First-principles data

Formula & Symmetry & Case & Functional & Remark & Result & lab value \\
\hline
Au2Al2SeS3 & P1 & - & DFT (r2SCAN) & - & ΔE$_{f}$ -0.78 eV atom⁻¹ & - \\
zincblende cobalt mononitride & - & at 12 GPa & HISS & - & electronic DOS in a window of about ±0.2 eV centered on the Fermi energy 0.584 states/eV per atom; mean magnitude of the group velocity on the Fermi surface 5.900 10⁵ m/s & - \\
BaCaF$_{2}$Br$_{2}$ & P4mm & - & DFT-PBEsol & - & elastic-constant Debye temperature T$_{D}$ 242.8 K & - \\
PtAl$_{4}$Sn & P4/mmm & on the lattice of PtAl4Ge & HSE12s & - & calculated energy gap 0.00 eV & - \\
Pb5SnS5Se & P3m1 & +1.2% biaxial strain in the (0001) plane & DFT-PBEsol & without LO-TO splitting & highest-frequency Γ mode without LO–TO splitting 228 cm⁻¹ & - \\
PtNiTe$_{4}$ & C2/m & - & optB88-vdW & without LO-TO splitting & highest-frequency Γ mode without LO–TO splitting 233 cm⁻¹ & - \\
moganite (silica) & C2/c & +1.5% biaxial strain in the (010) plane, other dimensions held & DFT (r2SCAN) & - & calculated energy gap 6.47 eV & unstrained SiO2 (quartz, P3121): band gap 9.0 eV (approximate) \\
Pt$_{2}$PdGa & Fmmm & - & DFT-PBEsol & - & electron-phonon interaction constant lambda 0.319; 300 K electron mean free path 6.318 nm & - \\
CaBi$_{2}$S$_{2}$O$_{2}$ & Cm & - & DFT-PBEsol & - & polycrystalline shear modulus in the Voigt-Reuss-Hill approximation 12.85 GPa; Hill-averaged Young's modulus 32.97 GPa; frequency of the highest optical mode at Γ in the computed cell 426.7 cm⁻¹; polycrystalline Poisson's ratio ν (Hill average) 0.283; polycrystalline longitudinal elastic wave velocity v$_{l}$ 2.710 km/s; transverse sound velocity v$_{t}$ of the polycrystalline aggregate 1.492 km/s & - \\
Sr$_{2}$CuZn & R3m & - & DFT (r2SCAN) & - & ΔE$_{f}$ -0.15 eV atom⁻¹ & - \\
Ba3In2O5Se & P4/mmm & - & DFT (r2SCAN) & - & calculated smallest valence-to-conduction band gap at the same k-point 0.930 eV & - \\
Sn$_{2}$Ge$_{4}$SiC & Fmm2 & +0.8% uniaxial strain along [001] & DFT-PBEsol & without LO-TO splitting & highest-frequency Γ mode without LO–TO splitting 547 cm⁻¹ & - \\
Sr$_{2}$Pd & I4/mmm & - & hybrid DFT (HSE06) & - & bulk modulus K 22 GPa & - \\
ZrPdNiGe & F$\bar{4}$3m & - & DFT (r2SCAN) & - & volume per atom 15.3 A^3/atom & - \\
TlBi & P4/mmm & - & DFT (r2SCAN) & doubtful: it relaxed to a cell whose proportions differ from the given one's by over 8% & electronic DOS in a window of about ±0.4 eV centered on the Fermi energy 0.491 states/eV per atom & - \\
alpha-titanium & - & -2.4% uniaxial strain along [1-100], other dimensions held & PBEsol+DMFT & - & calculated energy gap 0.00 eV & unstrained Ti (P63/mmc): band gap 0 eV (a metal, no gap) \\